{"compound": "Pt2SnSb", "space_group": "P-6m2", "system": "(11-20) surface", "method": "r2SCAN meta-GGA", "E_vac − EF [eV]": 4.80}
{"compound": "ScZr₂Ni₂", "space_group": "R3̄", "system": "(31̄2̄1) surface plane, spin-paired calculation", "method": "r2SCAN meta-GGA", "E_vac − EF [eV]": 3.77}